BaCaNi4Ge2 (P-6m2), (11-20) surface, 4.1 Å film | PET-OMat-S (machine-learned potential) | surface energy 1.01 J/m2
Ti<sub>3</sub>V(110) surface (Cmcm), thickness t = 10.8 Å | SCAN+rVV10 (remark: doubtful: it includes the strain energy of another functional's geometry) | surface energy 2.36 J/m2
La<sub>4</sub>PdAg<sub>3</sub>(110) surface (P4/mmm), thickness t = 7.9 Å | PBEsol | surface energy 0.88 J/m2
Cs<sub>2</sub>SrZn<sub>2</sub>S<sub>4</sub>(010) surface (C2/m), thickness t = 4.1 Å | HSE06 | surface energy 0.39 J/m2